| Crystal | System | Functional | Remark | Result |
|---|---|---|---|---|
| solid Co(C9H15O2)3 (C9H15O2 has SMILES CCCCC(C(C)=O)=C(C)[O-]) | molecular crystal, space group P-1, 2 formula units per primitive cell | rev-vdW-DF2 | this method missed its lab check on differences between like compounds; this functional's sublimation energies depend on the pseudopotentials | electronic sublimation energy (no vibrational corrections) 204.9 kJ mol⁻¹; subl. enthalpy (298 K) 200.4 kJ mol⁻¹; energy required to separate the crystal into isolated molecules frozen at their crystal geometry 221.3 kJ mol⁻¹; ΔE$_{relax}$ (isolated molecule, crystal geometry → optimized geometry) -16.4 kJ mol⁻¹ |
| reaction (1/2) Mo$_2$O$_2$Cl$_8$(cr) → MoCl$_4$O(g) | molecular crystal, space group P-1, 1 formula unit per primitive cell | rev-vdW-DF2 | this method missed its lab check on differences between like compounds; this functional's sublimation energies depend on the pseudopotentials | electronic sublimation energy (no vibrational corrections) 75.0 kJ mol⁻¹; subl. enthalpy (298 K) 70.2 kJ mol⁻¹ |